DFT results

Calculations on rhombohedral YPt₄Zn₂Al (No. 166) with r²SCAN yield an absorption of a small sphere in water (400 to 700 nm) of 22 μm²/μm³ and an absorption of a small sphere in water (700 to 1350 nm) of 4.0 μm²/μm³.

With r²SCAN, we obtain for rhombohedral La₃Ni₂ (No. 167) an absorption of a small sphere in water (400 to 700 nm) of 15 μm²/μm³ and an absorption of a small sphere in water (700 to 1350 nm) of 5.1 μm²/μm³.

Calculations on monoclinic Ca₂Ru₂Ge₂C (No. 12) with r²SCAN yield an absorption of a small sphere in water (400 to 700 nm) of 15 μm²/μm³ and an absorption of a small sphere in water (700 to 1350 nm) of 6.8 μm²/μm³.

With r2SCAN+rVV10, we obtain for tetragonal CaLa₂ZnN (No. 123) an absorption of a small sphere in water (400 to 700 nm) of 28 μm²/μm³ and an absorption of a small sphere in water (700 to 1350 nm) of 10 μm²/μm³.

With r²SCAN, we obtain for Sr2PtGaN (P21/m) an absorption of a small sphere in water (400 to 700 nm) of 20 μm²/μm³ and an absorption of a small sphere in water (700 to 1350 nm) of 11 μm²/μm³.

With r²SCAN, we obtain for tetragonal Y₂Au₂Al (No. 127) an absorption of a small sphere in water (400 to 700 nm) of 22 μm²/μm³ and an absorption of a small sphere in water (700 to 1350 nm) of 4.7 μm²/μm³.

With r²SCAN, we obtain for NaAgF5 (C2/c) an absorption of a small sphere in water (400 to 700 nm) of 34 μm²/μm³ and an absorption of a small sphere in water (700 to 1350 nm) of 2.3 μm²/μm³.

Calculations on tetragonal YbZn₁₁ (No. 141) with r²SCAN yield an absorption of a small sphere in water (400 to 700 nm) of 7.4 μm²/μm³ and an absorption of a small sphere in water (700 to 1350 nm) of 2.7 μm²/μm³.

Calculations on IrAl3 (P63/mmc) with r²SCAN yield an absorption of a small sphere in water (400 to 700 nm) of 8.1 μm²/μm³ and an absorption of a small sphere in water (700 to 1350 nm) of 5.2 μm²/μm³.

With r²SCAN, we obtain for cubic NpFe (No. 227) an absorption of a small sphere in water (400 to 700 nm) of 8.9 μm²/μm³ and an absorption of a small sphere in water (700 to 1350 nm) of 2.4 μm²/μm³.

With r²SCAN, we obtain for cubic NaEuTl₂ (No. 225) an absorption of a small sphere in water (400 to 700 nm) of 28 μm²/μm³ and an absorption of a small sphere in water (700 to 1350 nm) of 3.5 μm²/μm³.

Calculations on orthorhombic Tb₂OsB₆ (No. 55) with r²SCAN yield an absorption of a small sphere in water (400 to 700 nm) of 9.6 μm²/μm³ and an absorption of a small sphere in water (700 to 1350 nm) of 3.2 μm²/μm³.

With r²SCAN, we obtain for orthorhombic Mg₂Ag₅Sn₂ (No. 38) an absorption of a small sphere in water (400 to 700 nm) of 11 μm²/μm³ and an absorption of a small sphere in water (700 to 1350 nm) of 3.6 μm²/μm³.

Calculations on tetragonal ScMg₂Rh (No. 139) with r²SCAN yield an absorption of a small sphere in water (400 to 700 nm) of 22 μm²/μm³ and an absorption of a small sphere in water (700 to 1350 nm) of 5.0 μm²/μm³.

With r²SCAN, we obtain for hexagonal SrPt₂Si (No. 180) an absorption of a small sphere in water (400 to 700 nm) of 17 μm²/μm³ and an absorption of a small sphere in water (700 to 1350 nm) of 7.5 μm²/μm³.

Calculations on orthorhombic MgPdZn (No. 74) with r²SCAN yield an absorption of a small sphere in water (400 to 700 nm) of 23 μm²/μm³ and an absorption of a small sphere in water (700 to 1350 nm) of 4.1 μm²/μm³.

With r²SCAN, we obtain for westerveldite (iron arsenide) an absorption of a small sphere in water (400 to 700 nm) of 11 μm²/μm³ and an absorption of a small sphere in water (700 to 1350 nm) of 3.3 μm²/μm³.

Calculations on Hf4Zn2CN (P-3m1) with r²SCAN yield an absorption of a small sphere in water (400 to 700 nm) of 18 μm²/μm³ and an absorption of a small sphere in water (700 to 1350 nm) of 6.7 μm²/μm³.

Calculations on tetragonal tungsten dioxydiiodide (No. 123) with r2SCAN+rVV10 yield an absorption of a small sphere in water (400 to 700 nm) of 31 μm²/μm³ and an absorption of a small sphere in water (700 to 1350 nm) of 3.8 μm²/μm³.

With r²SCAN, we obtain for tetragonal La₃Au₂In (No. 123) an absorption of a small sphere in water (400 to 700 nm) of 25 μm²/μm³ and an absorption of a small sphere in water (700 to 1350 nm) of 5.6 μm²/μm³.

Calculations on tetragonal YMg₄Cu₂ (No. 136) with r²SCAN yield an absorption of a small sphere in water (400 to 700 nm) of 20 μm²/μm³ and an absorption of a small sphere in water (700 to 1350 nm) of 3.5 μm²/μm³.

Calculations on YSc2Fe (P4/mmm) with r²SCAN yield an absorption of a small sphere in water (400 to 700 nm) of 20 μm²/μm³ and an absorption of a small sphere in water (700 to 1350 nm) of 6.0 μm²/μm³.

With r²SCAN, we obtain for tetragonal TmNi₁₀Si₂ (No. 129) an absorption of a small sphere in water (400 to 700 nm) of 15 μm²/μm³ and an absorption of a small sphere in water (700 to 1350 nm) of 4.5 μm²/μm³.

With r²SCAN, we obtain for A15 Ta₃Sb an absorption of a small sphere in water (400 to 700 nm) of 9.4 μm²/μm³ and an absorption of a small sphere in water (700 to 1350 nm) of 4.0 μm²/μm³.

With r²SCAN, we obtain for monoclinic Y₄RuIn₂ (No. 12) an absorption of a small sphere in water (400 to 700 nm) of 19 μm²/μm³ and an absorption of a small sphere in water (700 to 1350 nm) of 6.1 μm²/μm³.

With r²SCAN, we obtain for orthorhombic Y₆Rh₂In (No. 71) an absorption of a small sphere in water (400 to 700 nm) of 18 μm²/μm³ and an absorption of a small sphere in water (700 to 1350 nm) of 5.1 μm²/μm³.

With r²SCAN, we obtain for orthorhombic ZrAuB (No. 63) an absorption of a small sphere in water (400 to 700 nm) of 13 μm²/μm³ and an absorption of a small sphere in water (700 to 1350 nm) of 5.3 μm²/μm³.

With r²SCAN, we obtain for ScHf4Fe5 (P4/mmm) an absorption of a small sphere in water (400 to 700 nm) of 9.5 μm²/μm³ and an absorption of a small sphere in water (700 to 1350 nm) of 3.4 μm²/μm³.

With r²SCAN, we obtain for monoclinic TaAl (No. 11) an absorption of a small sphere in water (400 to 700 nm) of 11 μm²/μm³ and an absorption of a small sphere in water (700 to 1350 nm) of 4.8 μm²/μm³.

Calculations on tetragonal titanium trialuminide (No. 139) with r²SCAN yield an absorption of a small sphere in water (400 to 700 nm) of 10 μm²/μm³ and an absorption of a small sphere in water (700 to 1350 nm) of 4.0 μm²/μm³.

With r²SCAN, we obtain for rhombohedral SrCu₄P₂ (No. 166) an absorption of a small sphere in water (400 to 700 nm) of 14 μm²/μm³ and an absorption of a small sphere in water (700 to 1350 nm) of 3.0 μm²/μm³.

With r²SCAN, we obtain for monoclinic CaPtAl₁₁ (No. 12) an absorption of a small sphere in water (400 to 700 nm) of 7.1 μm²/μm³ and an absorption of a small sphere in water (700 to 1350 nm) of 1.9 μm²/μm³.